Computed values

Within r2SCAN+rVV10, RhSeCl in P3m1 is found to have an effective mass of holes in the a–b plane of 1.4 m₀ and a m*h,∥c of 2.5 m₀. RbBeSbTe3 in P21/m was studied in r2SCAN+rVV10, where its 4p-projected electron count per Rb site in the occupied bands equals 6.0, its barycentre of the filled part of the Rb 4p band referenced to the valence band edge Ev equals -11.57 eV, its 5s-projected electron count per Sb site in the occupied bands equals 1.9, its barycentre of the filled part of the Sb 5s band referenced to the valence band edge Ev equals -8.40 eV, its 5p-projected electron count per Sb site in the occupied bands equals 2.6 and its 5s-projected electron count per Te site in the occupied bands equals 1.7. In2SeS in P3m1 was studied in r2SCAN+rVV10, where its effective mass of holes in the a–b plane equals 0.76 m₀ and its m*h,∥c equals 0.56 m₀. Within r2SCAN, YMgAl in P63/mmc is found to have a ρλ along the worst axis of 37.1 ×10⁻¹⁶ Ω m². Within r2SCAN, K2PbHgO4 in P2/m is found to have a 5d-projected electron count per Hg site in the occupied bands of 9.9, a barycentre of the filled part of the Hg 5d band referenced to the valence band edge Ev of -5.32 eV, a 2p-projected electron count per O site in the occupied bands of 5.0 and a barycentre of the filled part of the O 2p band referenced to the valence band edge Ev of -2.21 eV. K2Mg5Pb3 in I4/mmm was studied in r2SCAN, where its formation energy equals -0.2 eV atom⁻¹. WFe4Rh in F-43m was studied in r2SCAN, where its R(450 nm) equals 57 %, its R(550 nm) equals 64 %, its R(633 nm) equals 64 % and its R(650 nm) equals 63 %. MgTiRhIn in F-43m was studied in r2SCAN, where its minimum Mg–In interatomic distance equals 2.78 Å, its minimum Mg–Ti interatomic distance equals 2.78 Å and its minimum Ti–Rh interatomic distance equals 2.78 Å. Within r2SCAN, CdRhNpO6 in P-31c is found to have a mean Cd Bader volume of 14.4 Å^3, a mean Rh Bader volume of 11.0 Å^3, a mean Np Bader volume of 14.1 Å^3 and a mean O Bader volume of 13.0 Å^3. Within r2SCAN+rVV10, Nb2PS10 in P21212 is found to have a minimum P–S interatomic distance of 2.01 Å, a shortest S–S distance of 2.03 Å and a minimum Nb–S interatomic distance of 2.48 Å. K3NdP2S8 in P21/c was studied in r2SCAN+rVV10, where its mean K Bader volume equals 21.8 Å^3, its mean Nd Bader volume equals 18.7 Å^3, its mean P Bader volume equals 9.8 Å^3 and its mean S Bader volume equals 31.8 Å^3. Ca3Ta2O8 in Cmce was studied in r2SCAN, where its computed band gap equals 5.2 eV. Within r2SCAN, La2Ni7Al12 in P-6 is found to have a minimum Ni–Al interatomic distance of 2.36 Å, a minimum La–Al interatomic distance of 3.12 Å and a minimum La–Ni interatomic distance of 3.14 Å. Within r2SCAN, ScPt5Sb in P4/mmm is found to have a main component Vzz of the EFG tensor at Sc of -0.53 ×10²¹ V/m², a scandium electric field gradient (EFG) asymmetry parameter of 0.00, a Sc NQCC (absolute value) of 2.81 MHz, a highest-frequency Sc NQR line of 0.601 MHz, a main component Vzz of the EFG tensor at Sb of -0.77 ×10²¹ V/m² and an antimony electric field gradient (EFG) asymmetry parameter of 0.00. Within r2SCAN+rVV10, CuSbF5 in C2/c is found to have a C46 of -1.9 GPa. Within HSE06, RaPbSi2O6 in Cmcm is found to have a computed band gap of 5.1 eV. Sr8PtIn2 in C2/m was studied in r2SCAN, where its Fermi-level density of states g(EF) in the presence of SOC equals 0.73 per eV per atom. Sc5Ga2Al in I4/mcm was studied in r2SCAN, where its main component Vzz of the EFG tensor at Ga equals 3.97 ×10²¹ V/m², its gallium electric field gradient (EFG) asymmetry parameter equals 0.78, its Ga NQCC (absolute value) equals 16.4 MHz, its highest-frequency Ga NQR line equals 9.01 MHz, its main component Vzz of the EFG tensor at Al equals 0.51 ×10²¹ V/m² and its aluminum electric field gradient (EFG) asymmetry parameter equals 0.00. Within r2SCAN, Na3Pb2NbS6 in C2/m is found to have a minimum Nb–S interatomic distance of 2.48 Å, a minimum Na–S interatomic distance of 2.81 Å and a minimum Pb–S interatomic distance of 2.88 Å. Within r2SCAN, Th5Fe19P12 in C2/m is found to have a mean Th Bader volume of 19.8 Å^3, a mean Fe Bader volume of 11.4 Å^3 and a mean P Bader volume of 16.8 Å^3. CsNaV2Br8 in R-3 was studied in r2SCAN+U+rVV10, where its computed minimum direct band gap equals 2.04 eV. Within r2SCAN, Ca5Pd2Au in I4/mcm is found to have a cell volume per atom of 27 A^3/atom. Within r2SCAN, In2S3 in C2/m is found to have a conduction-band effective mass of 0.65 m₀. PrRhIn5 in P4/mmm was studied in r2SCAN, where its absorption cross section per particle volume (C_abs/V) for a small sphere immersed in water, 400 to 700 nm equals 14 μm²/μm³ and its absorption cross section per particle volume (C_abs/V) for a small sphere immersed in water, 700 to 1350 nm equals 5.0 μm²/μm³. Within r2SCAN, La3Ir2Ga3 in Cmcm is found to have an absorption cross section per particle volume (C_abs/V) for a small sphere immersed in water, 400 to 700 nm of 16 μm²/μm³ and an absorption cross section per particle volume (C_abs/V) for a small sphere immersed in water, 700 to 1350 nm of 6.1 μm²/μm³. Within r2SCAN, LaCoGa2 in Cmcm is found to have an absorptive part of the interband relative permittivity at 0.5 eV of 61, an absorptive part of the interband relative permittivity at 0.75 eV of 39, an absorptive part of the interband relative permittivity at 1 eV of 38, an absorptive part of the interband relative permittivity at 1.25 eV of 28, an absorptive part of the interband relative permittivity at 1.5 eV of 22 and an absorptive part of the interband relative permittivity at 2 eV of 20. Within r2SCAN, CuZn2MnSe4 in I-42m is found to have a N(EF) of 0.34 per eV per atom. Within r2SCAN, Na3PaNp3S8 in R-3m is found to have a conduction-band effective mass of 1.90 m₀. Within r2SCAN, La4CoIn in C2/m is found to have a CIE L* of 81, a CIELAB a* of 1, a CIELAB b* (+ yellow, − blue) of 2 and a chroma C* of 2. Within r2SCAN, ordered BaPd3In0.5Al0.5 in C2/m is found to have a minimum Pd–Al interatomic distance of 2.49 Å, a minimum Pd–In interatomic distance of 2.68 Å and a minimum Ba–Pd interatomic distance of 3.28 Å. La2CuPtO6 in P21/c was studied in r2SCAN shifted to the HSE06 gap, where its long-wavelength index of refraction equals 2.49, its clamped-ion dielectric permittivity ε(∞) equals 6.19, its RI at 589 nm equals 2.82, its long-wavelength Δn equals 0.050, its birefringence at a wavelength of 589 nm equals 0.189 and its direct absorption edge (α = 1 μm⁻¹) equals 2.24 eV. Within r2SCAN, Ti5NbRu6 in Immm is found to have a N(EF) of 0.26 per eV per atom.